Q: What does r²SCAN give for lithium selenide [P4/nmm]?
A: The total magnetic moment per atom is 0.00 μB/atom.